{"formula": "Hf(NH)F4* dissociation into HfF4* and NH* on the Hf/N-terminated HfN(100) surface", "xc": "rev-vdW-DF2", "Hf-N distance in the transition state (breaking bond) [Å]": 3.02, "magnitude of the transition state's imaginary frequency (rigid slab) [cm-1]": 100, "net Bader charge on the adsorbate in the transition state [e]": -1.69, "zero-point correction to the forward barrier [eV]": -0.02}